Computed values

We ran r²SCAN on Rb₂Pb₂Si₂O₇ in P3̄m1 and found that its 4p-projected electron count per Rb site in the occupied bands is 6.0, its occupied Rb 4p band center relative to the valence band maximum is -8.71 eV, its 6s-projected electron count per Pb site in the occupied bands is 1.6, its occupied Pb 6s band center relative to the valence band maximum is -5.22 eV, its 6p-projected electron count per Pb site in the occupied bands is 1.2 and its occupied Pb 6p band center relative to the valence band maximum is -2.36 eV.
We ran r²SCAN on WMnRh2 in I4/mmm and found that its ρλ along the worst axis is 28.1 ×10⁻¹⁶ Ω m².
We ran r²SCAN on CaNiCuZn in R3m and found that its lightness (L*) is 82, its a* is 1, its b* coordinate in CIELAB colour space is 6 and its CIELAB chroma C* is 6.
When Cu₂Al₆O₅(BO₃)₄ in Cm is calculated with r²SCAN, the E_f is -2.71 eV/atom.
We ran r²SCAN on Ca₂AgZn₆ in Fm3̄m and found that its E_f is -0.16 eV/atom.
When La₂MnIr₄As₃ in P4̄m2 is calculated with r²SCAN, the elastic constant C11 is 245 GPa, the elastic constant C12 is 112 GPa, the elastic constant C13 is 124 GPa, the elastic constant C33 is 246 GPa, the elastic constant C44 is 74.3 GPa and the elastic constant C66 is 71.4 GPa.
We ran HSE on K₆MgO₄ in P6₃mc and found that its calculated minimum direct energy gap is 3.14 eV and its calculated band gap including spin-orbit coupling is 3.14 eV.
When Sc2AsSe in R-3m is calculated with r²SCAN (remark: metallic, and in good metals electrons carry most of the heat), the carrier thermal conductivity at room temperature according to the Wiedemann–Franz law is 38 W/m-K, the Pugh's ratio B/G is 1.50, the P-wave velocity VP is 5.80 km/s, the vt is 3.45 km/s, the average acoustic velocity is 3.82 km/s, the Debye characteristic temperature is 415 K and the minimum lattice thermal conductivity is 0.94 W/m-K.
We ran r2SCAN shifted to the HSE06 gap on Sr₂Ti₇O₁₆ in R3̄ and found that its ordinary index no at 589 nm (E ⊥ c) is 2.39 and its refractive index nc at 589 nm is 2.50.
When RbTl3Ce2S6 in C2/m is calculated with r2SCAN+rVV10, the hull distance is 65 meV per atom, the cohesive energy is 4.28 eV/atom, the D_calc is 5.70 g/cm^3 and the formation energy with SOC is -1.323 eV/atom.
When C₁₀H₇Br₂NO₂ in P1̄ is calculated with r2SCAN+rVV10, the elastic constant C11 is 40.4 GPa, the elastic constant C12 is 2.3 GPa, the elastic constant C13 is 11.0 GPa, the elastic constant C22 is 18.6 GPa, the elastic constant C23 is 5.9 GPa and the elastic constant C33 is 30.5 GPa.
We ran r2SCAN+rVV10 shifted to the HSE06 gap on CH2HgN5 in P21/c and found that its long-wavelength refractive index is 1.91, its optical permittivity ε_opt is 3.65, its index of refraction at 589 nm is 1.96, its long-wavelength Δn is 0.396, its birefringence at 589 nm is 0.433 and its reciprocal dispersive power is 25.
We ran r²SCAN on Mn2Ni3As in R-3m and found that its compression modulus is 158 GPa.
When SnGe₂Se₃ in P2₁/m is calculated with r2SCAN+rVV10, the dNN(Ge–Se) is 2.53 Å and the dNN(Sn–Se) is 2.70 Å.
When CaSn₃S₄ in Cmmm is calculated with r²SCAN, the calculated band gap including spin-orbit coupling is 0.00 eV.
When CsTlRhCl6 in P312 is calculated with r2SCAN+rVV10, the electron density-of-states effective mass is 8.6 m_0, the effective conduction band density of states (300 K) is 6.3e+20 per cm³, the energy of the next same-spin conduction band above the lowest conduction band is 1.02 eV, the effective hole mass for density of states calculations is 19 m_0, the effective DOS Nv (T = 300 K) is 2e+21 per cm³ and the energy offset ΔE to the next same-spin valence band is 0.93 eV.
We ran HSE on CuMnHfS4 in Imma and found that its calculated electronic band gap is 0.40 eV.
When Zr₃Fe₂Si₄ in C2/m is calculated with r²SCAN, the partial DOS of Zr 4d states at EF per eV and Zr atom is 0.55, the partial DOS of Fe 3d states at EF per eV and Fe atom is 0.73 and the partial DOS of Si 3p states at EF per eV and Si atom is 0.11.
When LaNiBi in F-43m is calculated with r2SCAN + spin-orbit coupling, the spin-orbit split-off energy is 0.46 eV, the valence-band spin splitting Δv is 0.00 meV and the spin-orbit-induced spin splitting in the conduction band is 34 meV.
When Sr₄CaH₁₀ in R3̄m is calculated with r²SCAN, the Bader partial charge averaged over Sr sites is 1.52 e, the Bader partial charge averaged over Ca sites is 1.54 e and the Bader partial charge averaged over H sites is -0.76 e.
We ran r²SCAN on Nb4InB2P in P-6m2 and found that its E_f is -0.71 eV/atom.
We ran r²SCAN on Ba2AgZn4Si3 in P-4m2 (remark: metallic, and in good metals electrons carry most of the heat) and found that its Pugh's ratio B/G is 2.16, its P-wave velocity VP is 4.23 km/s, its vt is 2.26 km/s, its average acoustic velocity is 2.53 km/s, its Debye characteristic temperature is 273 K and its minimum lattice thermal conductivity is 0.64 W/m-K.
When CsK₂SbS₄ in I4̄2m is calculated with r2SCAN+rVV10, the energy separation ΔE to the next valence band is 0.00 eV.
When CoNi₂Al₄ in R3̄m is calculated with r²SCAN, the volume per atom is 12.8 Å3/atom.
We ran r²SCAN on Zr₄Ta₂Al₃C₃ in C2/c and found that its 2p-projected electron count per C site in the occupied bands is 3.2 and its centre of gravity of the occupied C 2p states with respect to the Fermi energy is -3.77 eV.
We ran r2SCAN+U on MnPtF6 in R-3 and found that its AFM ordering temperature (TN) is 17 K, its mean-field ordering temperature is 22 K, its asymptotic Curie temperature is -24 K, its magnon band width is 2.5 meV and its speed of the fastest magnons is 1.6 km/s.
When Hf₂AlSn in P2₁/m is calculated with r²SCAN, the elastic constant C44 is 111 GPa, the elastic constant C55 is 31.3 GPa, the elastic constant C66 is 46.5 GPa, the elastic constant C15 is -11.4 GPa, the elastic constant C25 is 7.9 GPa and the elastic constant C35 is -22.2 GPa.
When BaPtZn₂Ge in I4mm is calculated with r²SCAN, the partial DOS of Ba 5d states at EF per eV and Ba atom is 0.55, the partial DOS of Pt 5d states at EF per eV and Pt atom is 0.19, the partial DOS of Zn 3d states at EF per eV and Zn atom is 0.008, the partial DOS of Ge 4s states at EF per eV and Ge atom is 0.032 and the partial DOS of Ge 4p states at EF per eV and Ge atom is 0.50.
When Cr₂Ni₉Rh in P4/mmm is calculated with r²SCAN, the magnetization is 1.08 T and the spin polarisation at the Fermi level is 2 %.
When IrPdZn₆ in Pmm2 is calculated with r²SCAN, the elastic constant C44 is 29.6 GPa, the elastic constant C55 is 55.0 GPa and the elastic constant C66 is 34.3 GPa.
We ran r²SCAN on ScMgSn₃ in Pbcm and found that its magnitude of the Mg quadrupole coupling constant is 3.78 MHz and its max. NQR freq. (Mg) is 1.13 MHz.
We ran HSE on Ba₂UOsO₈ in P1̄ and found that its calculated minimum direct energy gap is 1.81 eV, its calculated band gap including spin-orbit coupling is 1.82 eV and its calculated SOC-corrected minimum direct gap is 1.82 eV.